DFT results

amorphous InGaZnO4 with a low mass density of 4.75 g cm⁻³, In atom (bonded to 5 O at 2.06 to 2.23 Å), quenched sample no. 1, free of defects by LAK on r²SCAN geometries (remark: such values missed their lab check, which had only other elements; a learned potential made the glass) -> quadrupole coupling C_Q of ¹¹⁵In 420 MHz
O vacancy with added F near the interface of Al2O3 on GaN(0001), interface 1, GaN (0001) (Ga face)/amorphous Al2O3, d = 0.8 Å into the Al2O3 by HSE (remark: one site in one model) -> net spin moment (charge state +1) 0.00 μB, length of the F atom's shortest bond, to Ga (charge state +1) 2.002 Å, intrinsic atomic orbital (IAO) charge of the F atom (charge state +1) -0.46 e
bixbyite indium sesquioxide (Ia-3), Ga(In)–F(i) center, net charge -1, on the indium lattice site with 6 In–O bonds of 2.18 Å by r²SCAN -> Bader charge of O (one atom 4.5 Å from the defect's centre) -1.28 e, Bader charge of In (mean over 2 atoms 5.6 Å from the defect's centre) 1.94 e
adsorbed HF on the NH-terminated TiN(111) surface, with NH groups occupying all of the next N positions, molecular adsorption, coverage 1.08 nm⁻² by r²SCAN+rVV10 (remark: an idealized termination) -> shortest hydrogen bond (F-H···N, from the adsorbate's H to the acceptor) 1.77 Å, largest change in F-H bond length on adsorption 0.039 Å
isolated neutral Ar–K diatomic system, lowest state identified, atoms colliding head-on, vs. initial relative kinetic energy by scalar-relativistic Hartree-Fock (remark: not checked against measurements) -> distance of closest approach (at 1 eV) 2.461 Å, distance of closest approach (at 3 eV) 2.123 Å, distance of closest approach (at 10 eV) 1.760 Å, distance of closest approach (at 30 eV) 1.407 Å, distance of closest approach (at 100 eV) 1.001 Å, distance of closest approach (at 300 eV) 0.728 Å
AlEt3 adsorbed on hydroxylated anatase TiO2(001), with 4.7 terminal OH per nm², coverage 0.78 per nm², intact by HSE06-D3//r²SCAN+rVV10 (remark: not checked against measurements; the real surface's reconstruction is left out; counts from the monomer, though the vapour can be largely dimers) -> adsorption energy (negative if bound) -1.59 eV
OH-terminated amorphous Al2O3 (7.2 OH nm⁻²), surface O atom (bonded to H and Al, and to B of the adsorbate; 0.5 Å below the adsorbate-free surface's top heavy atom) beside reacted B2H6 (rearranged), surface coverage 0.90 nm⁻² by HSE06 ΔSCF on r²SCAN+rVV10 geometries (remark: its lab check passed, but had no case like this; one small patch, and a learned potential made the glass; the surface is metastable, as it has a lower form; other products may be lower) -> core-level O 1s binding energy (from the vacuum level of the adsorbate-free surface, calibrated to one measured line) 538.75 eV, core-level O 1s binding-energy shift (relative to the substrate's own line) 2.76 eV
freestanding Hf0.5Zr0.5O2 membrane with (001) faces and 2 cation layers, derived from the monoclinic P21/c polymorph, bare, with alternating planes of hafnium and zirconium by r²SCAN+rVV10 (remark: not checked against measurements; it may have no barrier to the lower form; only metastable) -> mean cation Bader charge in cation layer 1 (counted from the face with the higher vacuum level) 2.59 e, mean cation Bader charge in cation layer 2 (counted from the face with the higher vacuum level) 2.57 e
amorphous Ga-Zn oxide (Ga:Zn = 5:1), Ga atom (neighbours O at 1.82, 1.84, 1.85 and 1.85 Å; nearest metal Ga at 3.07 Å), defect-free, quenched sample 1 by r²SCAN (remark: not checked against measurements; a learned potential made the glass) -> initial-state Ga 1s binding-energy shift (relative to its element's mean in the defect-free film) 0.21 eV
oxidation of the Si-H bond in the SiGe cluster model Si(GeH3)F2-H by aqueous peracetic acid, 3 additional explicit water molecules, 1 M etchant, stepwise oxidation by ωB97M-V/SMD//B3LYP-D4 (remark: this method missed its lab check) -> gas-phase electronic part of the Gibbs energy barrier at 25 °C 75.8 kJ/mol, continuum solvation part of the Gibbs energy barrier at 25 °C -55.8 kJ/mol, zero-point part of the Gibbs energy barrier at 25 °C 1.0 kJ/mol, thermal enthalpy part of the Gibbs energy barrier at 25 °C -0.6 kJ/mol, entropic (-TΔS) part of the Gibbs energy barrier at 25 °C 55.2 kJ/mol
reaction Ti(N(CH3)2)3Cp(g) + 1/2 [AlI3]2(g) + 7/2 H2(g) → TiAl(s) + CpH(g) + 3 HN(CH3)2(g) + 3 HI(g) by optB88-vdW//rev-vdW-DF2 (remark: this method missed its lab check, putting depositions too far uphill) -> electronic reaction energy 5.20 eV, reaction free energy with each gas at 1 bar (200 °C) 3.65 eV, reaction free energy with each gas at 1 bar (300 °C) 3.28 eV, reaction free energy with each gas at 1 bar (400 °C) 2.93 eV
dissociative electron attachment to gas-phase MoO3 yielding O⁻ and MoO2 by ωB97M-V//ωB97X-D3(BJ) (remark: not checked against measurements; unsure, as CCSD(T) disagrees) -> thermochemical threshold energy at 0 K 4.23 eV
clean Cu2O(111) surface, ordered monolayer of the carboxylic acid C7H5F9O2 (R-COOH → RCOO* + H*, R = 1H,1H,2H,2H-perfluorohexyl, H* on a surface anion), areal density 2.15 nm⁻², 2-molecule supercell by rev-vdW-DF2 (remark: this kind of calculation missed its lab check; such changes were mostly too negative; a non-stoichiometric surface may be more stable; protons moved, so the layer isn't quite the equation's product; includes a rearrangement of the surface) -> change in work function on coating (the step in the vacuum level, with no band bending) -0.44 eV
CH2CHCHCO/Rh(111) by rev-vdW-DF2 (remark: this method missed its lab check on binding energies) -> harmonic free energy of adsorption at 10 Pa (200 °C) -1.50 eV, harmonic free energy of adsorption at 10 Pa (300 °C) -1.19 eV, harmonic free energy of adsorption at 10 Pa (400 °C) -0.88 eV
gaseous Zr(MeCp)2Me(OMe), name: methoxo(methyl)bis(methylcyclopentadienyl)zirconium by PBE0-D3(BJ)//ωB97X-D3(BJ) (remark: not checked against measurements) -> vertical ionization energy 7.57 eV, adiabatic ionization energy 7.25 eV
atomic Cl adsorbed on Ni/Si-terminated NiSi(010) (axes b < a < c) by detailed balance with unit sticking on optB88-vdW//rev-vdW-DF2 (remark: the same calculation in rev-vdW-DF2 missed its lab check on binding energies) -> log10 of the desorption rate constant in s⁻¹ (200 °C) -23.6, log10 of the desorption rate constant in s⁻¹ (300 °C) -17.1, log10 of the desorption rate constant in s⁻¹ (400 °C) -12.5
gaseous Pt(MeCp), name: (methylcyclopentadienyl)platinum by ωB97M-V without VV10//ωB97X-D3(BJ) (remark: not checked against measurements) -> mean static electronic polarizability 16.4 Å³
silicon vacancy (V_Si) in the vicinity of the Si(110)-SiO2 interface, Si side of interface 1, 1.0 Å in, 1×O + 3×Si bonding by HSE (remark: one site in one model) -> net spin moment (charge state -1) 1 μB, shortest distance across the vacancy, O-Si (charge state -1) 1.67 Å, largest Hirshfeld spin of one atom, on Si (charge state -1) 0.43 μB
SiOCN glass (H atomic fraction 11%, model stoichiometry Si40O40N18C10H14), one triplet O2 molecule, at the bottleneck of one cell, ring of 7 Si, 2 N and 5 O atoms, centered 1.73 Å from the nearest atom of the unperturbed glass, shortest contact O–O 2.37 Å by transition-state theory on r²SCAN+rVV10 (remark: not checked against measurements; the glass is a bond-switching model; the search can miss sites where the gas takes an electron or reacts; uncertain by an order of magnitude or more; a real film may be far more permeable) -> log10 of the permeability in mol/(m s Pa) (that cell's, dilute gas, 25 °C) -43.0, log10 of the permeability in mol/(m s Pa) (that cell's, dilute gas, 200 °C) -32.9, log10 of the permeability in mol/(m s Pa) (that cell's, dilute gas, 400 °C) -27.8
diamond (carbon), Si(C)–C(i) center, charge -2, Cs symmetry, local vibrational mode: the highest of 2, mainly a stretch of C-C by HSE06 at r²SCAN's lattice -> harmonic wavenumber 1876 cm-1
amorphous 1:3:6 indium-gallium-zinc oxide, Zn atom (bonded to 5 O; 3.28 Å from the defect) at an O vacancy holding two H (charge 0; as two H on metals; the missing O was bonded to 1 In, 1 Ga and 1 Zn; nearest metals Ga at 2.2 Å, Zn at 2.2 Å, In at 2.3 Å, Zn at 3.3 Å and Zn at 3.5 Å) by r²SCAN (remark: such values missed their lab check; a learned potential made the glass) -> quadrupole coupling C_Q of ⁶⁷Zn 20.4 MHz, field-gradient asymmetry η 0.35
a-Zn2SiO4, reaction Si-O + HF → Si-F + H-O of one molecule with one Si-O bond, single site picked for low TS energy, d(Si–O) = 1.64 Å, attacked Si coordination 4 O, leaving O coordination 1 Si + 2 Zn, angles to the bond at that O = 108°, 125° by r²SCAN+rVV10 (remark: a learned potential made the glass; other bonds change too; rough, as the saddle's unstable mode wasn't resolved; includes a lasting rearrangement of the glass; a higher saddle may lie on the way) -> zero-point correction to the transition-state energy (relative to the free gas and the empty glass) 0.09 eV
monoclinic hafnium dioxide, point defect W(Hf), charge 0, spin 1, about C1 symmetry, nucleus: O with 1 W at 2.13 Å and 3 Hf at 2.14 to 2.25 Å, 2.13 Å from the atom with the most spin by r²SCAN on HSE06 geometries (remark: in a test radical the isotropic part was over 25% off the all-electron value) -> isotropic ¹⁷O hyperfine coupling a -3.51 MHz, axial ¹⁷O hyperfine coupling b (A∥ = a + 2b) -2.55 MHz
Ta(110)-supported Au4 cluster, energetically best arrangement flat on the substrate by r²SCAN+rVV10 -> shortest Au-Au distance within the cluster 2.87 Å, shortest distance to a surface Ta atom 2.68 Å, net Bader charge on the cluster -2.71 e, net Hirshfeld spin moment on the cluster 0.0 μB, adhesion energy against the free cluster frozen in this shape (positive if bound) 14.50 eV